DFT results

r²SCAN+U gives Ba2CuO6Ru (space group I4/mmm, No. 139) a NN Ru–O separation of 1.91 Å, a NN Cu–O separation of 1.98 Å and a NN Ba–O separation of 2.78 Å.
r²SCAN predicts that Eu2O8P2Sr (space group R-3m, No. 166) has a NN P–O separation of 1.53 Å, a NN Eu–O separation of 2.45 Å and a NN Sr–O separation of 2.57 Å.
r²SCAN gives NiRh2Pd2 (space group P-3m1) a NN Ni–Pd separation of 2.60 Å and a shortest Rh–Rh distance of 2.66 Å.
r²SCAN gives CoLa2Si3 (space group Fmmm, No. 69) a NN Co–Si separation of 2.28 Å, a NN La–Co separation of 3.18 Å and a NN La–Si separation of 3.20 Å.
r²SCAN predicts that TiMnFeGa (space group F-43m) has a NN Fe–Ga separation of 2.61 Å, a NN Mn–Ga separation of 2.61 Å and a NN Ti–Mn separation of 2.61 Å.
r²SCAN+rVV10 predicts that Sm(NH2SO3)3·H2O (space group P-1) has a NN H–O separation of 0.98 Å, a NN N–H separation of 1.02 Å, a NN S–O separation of 1.44 Å and a NN Sm–O separation of 2.34 Å.
r²SCAN gives CeCuSi (space group P63/mmc) a NN Cu–Si separation of 2.41 Å and a NN Ce–Cu separation of 3.16 Å.
r²SCAN predicts that CoGaSn (space group C2/m) has a NN Co–Ga separation of 2.48 Å and a NN Co–Sn separation of 2.61 Å.
r²SCAN gives Ba2CaZn (space group P4/mmm, No. 123) a NN Ba–Zn separation of 3.49 Å and a shortest Ca–Ca distance of 4.12 Å.
r²SCAN predicts that Na5NdO16W4 (space group I41/a, No. 88) has a NN W–O separation of 1.76 Å, a NN Na–O separation of 2.28 Å and a NN Nd–O separation of 2.44 Å.
r²SCAN predicts that Mg6Ni2In (space group Immm) has a shortest Ni–Ni distance of 2.29 Å, a NN Mg–Ni separation of 2.56 Å, a NN Ni–In separation of 2.72 Å and a NN Mg–In separation of 2.92 Å.
r²SCAN+U gives KV6O11 (space group P21) a NN V–O separation of 1.73 Å and a NN K–O separation of 2.77 Å.
r²SCAN predicts that Ag3STe (space group P-1, No. 2) has a NN Ag–S separation of 2.45 Å and a NN Ag–Te separation of 2.77 Å.
r²SCAN gives Fe4Ni15Pt (space group P4/mmm, No. 123) a NN Fe–Ni separation of 2.46 Å, a shortest Ni–Ni distance of 2.47 Å and a NN Ni–Pt separation of 2.50 Å.
r²SCAN predicts that GeS5Sc7 (space group Cmcm, No. 63) has a NN Sc–S separation of 2.50 Å and a NN Sc–Ge separation of 2.70 Å.
r²SCAN predicts that CGeMn2Sc (space group Cmcm, No. 63) has a NN Mn–C separation of 1.85 Å, a NN Mn–Ge separation of 2.41 Å and a NN Sc–C separation of 2.45 Å.